First-principles data

Compound & Theory & Remark & Thermochemical threshold energy at 0 K [eV] \\
\hline
gas-phase ion-pair formation e⁻ + Ta(OMe) → Ta⁺ + OCH3⁻ + e⁻ & ωB97M-V//ωB97X-D3(BJ) & not checked against measurements; an atom's spin-orbit lowering may be too small & 10.47 \\
gas-phase dissociative ionization e⁻ + AsH2(NHtBu) → AsH2⁺ + NHtBu + 2 e⁻ & PBE0-D3(BJ)//ωB97X-D3(BJ) & not checked against measurements & 11.93 \\